| Compound | Symmetry | Case | Method | Result |
|---|---|---|---|---|
| TaW3 | Pm-3m | on the lattice of TaCo3 | r²SCAN | mean distance to the nearest neighbour 2.547 Å; mean distance from the W site to its 12 nearest neighbours 2.547 Å |
| GaAlP2 | P-4m2, tetragonal | +3.6% biaxial strain in the (110) plane, other dimensions held | GGA-PBEsol | mean distance to the nearest neighbour 2.418 Å; shortest distance from P to its first shell of neighbours 2.418 Å; longest distance from P to its first shell of neighbours 2.418 Å |
| alpha-gallium | - | +5.4% shear strain between [010] and [001] | GGA-PBEsol | mean distance to the nearest neighbour 2.486 Å; shortest distance from Ga to its first shell of neighbours 2.467 Å; longest distance from Ga to its first shell of neighbours 2.785 Å |
| RuTi2C2N | P-3m1, trigonal | on the lattice of HfTi2C2N | GGA-PBEsol | mean distance to the nearest neighbour 2.180 Å; mean distance from the Ru site to its 6 nearest neighbours 2.169 Å |
| NbTa2C3 | I4/mmm, tetragonal | on the lattice of ZrTa2C3 | GGA-PBEsol | mean distance to the nearest neighbour 2.234 Å; mean distance from the Nb site to its 6 nearest neighbours 2.262 Å |
| rock-salt CaTe | Fm-3m | -3% biaxial strain in the (111) plane, other dimensions held | GGA-PBEsol | mean distance to the nearest neighbour 3.083 Å; shortest distance from Te to its first shell of neighbours 3.083 Å; longest distance from Te to its first shell of neighbours 3.083 Å |
| hexagonal lanthanum oxysulfide | - | +2.4% biaxial strain in the (0001) plane, other dimensions held | r²SCAN | mean distance to the nearest neighbour 2.531 Å; shortest distance from La to its first shell of neighbours 2.388 Å; longest distance from La to its first shell of neighbours 2.480 Å |
| NaNO2 | Imm2 | +0.75% shear strain between [010] and [100] | r²SCAN | mean distance to the nearest neighbour 1.555 Å; longest distance from Na to its first shell of neighbours 2.550 Å |
| TiSiC2 | P-4m2, tetragonal | on the lattice of GeSiC2 | GGA-PBEsol | mean distance to the nearest neighbour 1.912 Å; mean distance from the Ti site to its 4 nearest neighbours 1.991 Å |
| HfAl3 | Pm-3m | on the lattice of HfIr3 | GGA-PBEsol | mean distance to the nearest neighbour 2.772 Å; mean distance from the Al site to its 12 nearest neighbours 2.772 Å |
| zinc-blende InP | F-43m | +1.5% biaxial strain in the (111) plane, other dimensions held | GGA-PBEsol | mean distance to the nearest neighbour 2.563 Å; shortest distance from In to its first shell of neighbours 2.563 Å; longest distance from In to its first shell of neighbours 2.575 Å |
| NbMoN2 | Pmm2, orthorhombic | on the lattice of WMoN2 | GGA-PBEsol | mean distance to the nearest neighbour 2.172 Å; mean distance from the Nb site to its 6 nearest neighbours 2.180 Å |